DFT results

In experiments on CrTe (P63/mmc), the saturation moment per atom is 1.25 μB (0 K). NiAs-type CrTe was studied in r2SCAN+SOC, where its magnetic moment equals 2.0 μB per atom.